Simulation summary

At the DFT (PBEsol) level, a (212)-oriented Ti2CuGa surface in P4/mmm shows an E_vac − E_F of 4.06 eV.